First-principles data

compound; symmetry; system; lab value; theory; formation enthalpy [eV per atom]
Hf4SSe6Te; Cm; sheet, 1 layer; -; r2SCAN+D3(BJ)-ATM; -1.46
Gd2S3-type yttrium oxide; -; -; Y2O3 (Ia-3): formation enthalpy -1906.7 kJ/mol; DFT (r2SCAN); -3.79